{"formula": "sapphire (Al₂O₃)", "case": "Au at the Al position (AuAl), spin-polarized, total moment 1 μB at charge state +1 and 2 μB at charge state 0", "xc": "DD-r2SCAN", "remark": "from an extrapolated curve; such barriers missed their lab check, and real ones can be far lower", "classical thermal barrier for hole capture from the 1D configuration-coordinate model, starting charge state 0 [eV]": 0.62}